| Compound | Symmetry | Case | Method | Result |
|---|---|---|---|---|
| YbRhGe | Pnma | (101) surface | r2SCAN | E_vac − EF 2.8 eV |
| LaSeI | R-3m | (0001) surface | HSE06, with the vacuum from r2SCAN+rVV10 | HSE06 ionization potential of the most stable surface 6.42 eV; HSE06 electron affinity 3.16 eV |
| AuPt2Cs | P63/mmc | - | r2SCAN | E_form -0.2 eV atom⁻¹ |
| Y4Ge3SiO14 | R-3m | - | r2SCAN | magnetic moment per atom 0.0 μB per atom |
| KSn2F5 | P3 | - | r2SCAN | E_form -2.6 eV atom⁻¹ |
| Zr2Ni2SnSb | P-4m2 | - | r2SCAN | magnetic moment per atom 0.0 μB per atom |
| (110)-oriented TlSe-type In0.5Ga0.5Te surface | - | - | r2SCAN+rVV10 | ionisation energy 4.3 eV |
| (101)-oriented GaRuLa surface | Pnma | - | RPBE | N adsorption energy (RPBE) -0.32 eV |
| PdPt2Si | I4/mcm | - | r2SCAN | E_form -0.5 eV atom⁻¹ |
| Re2TaCuS4 | P-1 | - | r2SCAN | magnetic moment per atom 0.0 μB per atom |
| ε-zirconium(II) hydride | - | - | r2SCAN | magnetic moment per atom 0.0 μB per atom |
| three-coordinated vacancy in HfO2 (Δμ(O) = −2.1 eV) | - | - | r2SCAN (Freysoldt) | energy depth of the first captured electron 1.84 eV; E_rel (first electron) 1.11 eV; effective U 0.561 eV; E_bind 0.000 eV |